Formula, Case, Method, Remark, Result
"thermal ALD of Ir on Ir(111) using sequential pulses of Ir(C2H4)2(acac), HI and H2", "doses: 10 Pa for 2 s then 100 Pa for 10 s then 100 Pa for 10 s, with 5 s purges, acac: acetylacetonate", a mean-field microkinetic model on RPBE//rev-vdW-DF2 (worse than guessing on published processes), "this model missed its lab check; the model has no sink for the precursor's carbon, so any that stays limits growth; no growth of Ir; that may be false, as this functional puts deposition too far uphill", net growth per cycle (GPC) of Ir at 100 °C 0.00 atoms/nm²; net growth per cycle (GPC) of Ir at 200 °C 0.00 atoms/nm²; net growth per cycle (GPC) of Ir at 300 °C 0.00 atoms/nm²; net growth per cycle (GPC) of Ir at 400 °C 0.00 atoms/nm²
"thermal ALD of IrSi on Si-terminated IrSi(011) (axes b < a < c) from IrH(PF3)4, then Si3H8", "doses: 10 Pa for 2 s then 100 Pa for 10 s, with 5 s purges", a mean-field microkinetic model on optB88-vdW//rev-vdW-DF2 (worse than guessing on published processes), "this model missed its lab check; growth from the precursor alone may be false; saturation is unsure, as dense layers rebuild the surface; no growth of IrSi, with solid SiP favoured; that may be false, as this functional puts deposition too far uphill", net growth per cycle (GPC) of Ir at 200 °C 0.00 atoms/nm²; net growth per cycle (GPC) of Si at 200 °C 0.00 atoms/nm²; net growth per cycle (GPC) of Ir at 400 °C 0.0094 atoms/nm²; net growth per cycle (GPC) of Si at 400 °C 0.016 atoms/nm²